Computed values

Formula, Symmetry, Case, Functional, Remark, Result
silver(III) oxide (010) surface, #43, slab thickness = 9.7 Å, DFT-r2SCAN, -, IP 6.78 eV
SnGeSi2O8, #1, -, rSCAN, -, mixing energy relative to GeSiO4 and SnSiO4 in the C2 structure -5.452 meV per atom
V3Ta2NbC6, #174, -, DFT-PBEsol, -, formation enthalpy -0.01 eV atom⁻¹
AuGa, Pnma, "(010) surface, 5.6 Å film", DFT-r2SCAN, doubtful, mean density of states in a window of roughly ±0.2 eV centred on E_F 0.299 states/eV per atom
W3MoS8, P-6m2, "Cl substituting for S (site 2 of 4), 1 in 24", DFT-r2SCAN, doubtful: it includes the strain energy of another functional's geometry, ΔE_sub 1.59 eV
Mg3SnSe4, Pm-3m, -, DFT-PBE, -, bulk modulus K 56 GPa
Ge2Si5, R3m, "Al substituting for Si (site 4 of 10), 1 in 30", optB88-vdW, -, calculated widest gap in the density of states around E_F 0.229 eV; calculated energy gap between occupied and unoccupied states 0.000 eV
Hf2CS, R-3m, "Br substituting for S, 1 in 7", r2SCAN+rVV10, -, mean density of states in a window of roughly ±0.4 eV centred on E_F 0.306 states/eV per atom
wurtzite SnC, P63mc, -, PBE0@PBE, -, calculated min. direct gap 2.527 eV
platinum disulfide, #164, "nanosheet, 4L", PBE+D3(BJ), -, average nearest-neighbor distance ⟨d_NN⟩ 2.390 Å; z_max − z_min of the atomic positions 16.62 Å; mean layer spacing 4.723 Å
Pt2GeSi, #11, -, DFT-PBEsol, -, mean density of states in a window of roughly ±0.4 eV centred on E_F 0.283 states/eV per atom
WMoS4, #6, "nanosheet, 4L", PBE+D3(BJ), -, energy of cleavage 0.57 J/m2
TiAl5, P-62m, -, DFT-PBE, -, V/N 16.5 A^3/atom
Al3InAsSb3, R3m, "(11-20) surface, 8.7 Å film", DFT-PBEsol, -, specific surface energy 0.84 J/m2
In2Ga3AlN6, #8, "neutral aluminum-on-gallium antisite (site 2 of 3), 36-atom simulation cell", HSE06@PBE, -, calculated widest gap in the density of states around E_F 2.142 eV; calculated energy gap between occupied and unoccupied states 2.142 eV
TiCrC2, #166, -, MACE-MPA-0 (machine-learned potential), -, formation enthalpy -0.47 eV atom⁻¹
MgCdZn4O6, #156, "neutral zinc vacancy (site 3 of 4), 36-site supercell, all Δμ = 0 relative to the elemental phases", DFT-r2SCAN, -, energy of formation 5.79 eV
SnZnSe2, R3m, "sheet, 2 layers", PBE+D3(BJ), -, electron effective mass m* 0.43 m_e
Ge3Si5, #8, -, DFT-PBEsol, -, avg. distance from Si to its 4 NNs 2.377 Å
AlIn2B3N6, #8, -, DFT-PBEsol, -, mixing energy relative to AlBN2 and InBN2 in the Cm structure 5.248 meV per atom
antiperovskite Ca3SnO, -, "neutral tin vacancy, 35-site supercell, all Δμ = 0 relative to the elemental phases", DFT-PBEsol, -, energy of formation 4.19 eV
TaAsP, C2/m, "(100) surface, 12.1 Å film", DFT-r2SCAN, -, average nearest-neighbor distance ⟨d_NN⟩ 2.545 Å; geometric slab thickness excluding atomic radii 10.52 Å; minimum distance between any two atoms 2.404 Å
SnO2, -, "P substituting for O in a sheet, 4.17% P", PBEsol+D3(BJ), -, net magnetic moment of the simulation cell (spin only) 1 Bohr magnetons; maximum spin magnetic moment on a single atom 0.596 Bohr magnetons
InAlSb2, R3m, "Pb substituting for Al, 1 in 7", DFT-r2SCAN, doubtful, net magnetic moment of the simulation cell (spin only) 0.248 Bohr magnetons; maximum spin magnetic moment on a single atom 0.020 Bohr magnetons
Mg3ZnO4, #166, "oxygen-site nitrogen (next to 3 Mg and 3 Zn), 1-in-16 replacement", DFT-PBEsol, -, net magnetic moment of the simulation cell (spin only) 1 Bohr magnetons; maximum spin magnetic moment on a single atom 0.428 Bohr magnetons
Ga3P2As, #36, -, r2SCAN+D3(BJ), -, calculated min. direct gap 1.461 eV
CoTi, -, "(110) film, about 8 Å thick", DFT-PBE, -, WF 4.09 eV
Nb6BiSb, #200, "antimony-site tin, 1-in-4 replacement", DFT-PBE, doubtful, mean density of states in a window of roughly ±0.4 eV centred on E_F 0.614 states/eV per atom
InVP2Br2, #187, "phosphorus-site silicon, Si doping level: 25%", DFT (LDA), -, mean density of states in a window of roughly ±0.4 eV centred on E_F 0.611 states/eV per atom
Sc4InN5 (100) surface, #12, slab thickness = 18.4 Å, DFT-PBEsol, -, specific surface energy 3.32 J/m2
GeSb2Se4, #160, -, r2SCAN+rVV10, doubtful, electron effective mass m* 0.17 m_e
Th2SiGe (010) surface, #26, slab thickness = 11.7 Å, DFT-r2SCAN, -, specific surface energy 1.52 J/m2